Simulation summary

Formula  Space group  Method  Result
TaNiPt  Pmma, orthorhombic  r2SCAN meta-GGA  density ρ 16.50 g/cm3; ΔE vs. competing phases 14 meV/atom; cohesive energy 6.67 eV per atom; DOS at EF 0.38 per eV per atom
NaYTe₂  R3̄m, rhombohedral  DFT (PBE)  atomic volume 32 Å3/atom
NiMnO(AsO₄)  C2/c, monoclinic  PBE+U  net spin moment 0.0 μ_B/atom
Ti₂CO  C2/m, monoclinic  r2SCAN meta-GGA  bulk modulus K 239 GPa